{"formula": "BaLu on amorphous Al2O3", "xc": "DFT (r2SCAN)", "remark": "a learned potential made the glass; this method failed a lab check: effective work function on HfO₂", "effective work function [eV]": 3.213}
{"formula": "crystalline Lu gate on Al2O3", "xc": "DFT (r2SCAN)", "remark": "a learned potential made the glass; this method failed its lab check", "effective work function [eV]": 3.374}
{"formula": "largely disordered Re3Ca gate on Al2O3, interfacial oxygen 4.5 nm⁻²", "xc": "DFT (r2SCAN)", "remark": "a learned potential made the glass; this method failed its lab check", "effective work function [eV]": 3.474}
{"formula": "crystalline HfZrC2 on amorphous Al2O3 with 7 O/nm² between them", "xc": "DFT (r2SCAN)", "remark": "a learned potential made the glass; this method failed its lab check", "effective work function [eV]": 4.126}
{"formula": "W3Zr gate on Al2O3", "xc": "DFT (r2SCAN)", "remark": "a learned potential made the glass; this method failed a lab check: effective work function on HfO₂", "effective work function [eV]": 3.874}
{"formula": "YSi3 gate on HfO2", "xc": "DFT (r2SCAN)", "remark": "a learned potential made the glass; this method failed a lab check: effective work function on HfO₂", "effective work function [eV]": 3.533}
{"formula": "largely disordered Zn on amorphous Al2O3 with 7 O/nm² between them", "xc": "DFT (r2SCAN)", "remark": "a learned potential made the glass; this method failed its lab check", "effective work function [eV]": 4.736}
{"formula": "crystalline Ni3Ta gate on HfO2, interfacial oxygen 7 nm⁻²", "xc": "DFT (r2SCAN)", "remark": "a learned potential made the glass; this method failed its lab check", "effective work function [eV]": 4.624}
{"formula": "crystalline Ti3WN4 on amorphous HfO2 with 7 O/nm² between them", "xc": "DFT (r2SCAN)", "remark": "a learned potential made the glass; this method failed its lab check", "effective work function [eV]": 5.665}
{"formula": "Tl3Nb on amorphous SiO2", "xc": "DFT (r2SCAN)", "remark": "a learned potential made the glass", "effective work function [eV]": 3.736, "work function of the parted electrode [eV]": 3.696, "unrelaxed work of separation [J/m²]": 0.085}
{"formula": "crystalline Zr3Ta gate on HfO2, interfacial oxygen 2 nm⁻²", "xc": "DFT (r2SCAN)", "remark": "a learned potential made the glass; this method failed its lab check", "effective work function [eV]": 3.609}
{"formula": "largely disordered La3Cd gate on ZrO2", "xc": "DFT (r2SCAN)", "remark": "a learned potential made the glass; this method failed its lab check", "effective work function [eV]": 3.446}